| formula | symmetry | case | theory | result |
|---|---|---|---|---|
| LuSe2 | Pmmn | -1.5% uniaxial strain along [100] | PBEsol | maximum first-shell bond length around lutetium 2.978 Å; mean lateral strain ε_lat 0.519 % |
| BaCaPb | Pnma | -1.5% biaxial strain in the (100) plane | r²SCAN | cell parameter a 9.037 Å; lattice parameter b 5.276 Å; c 9.596 Å; mass per unit volume 5.584 g cm⁻³; ⟨d_NN⟩ 3.364 Å; min. Ca–1NN distance 3.242 Å |